Q: What does WC give for Au3Ca2Ga4Ni (P-4m2) (remark: doubtful: it includes the strain energy of another functional's geometry)?
A: The formation energy is -0.52 eV per atom.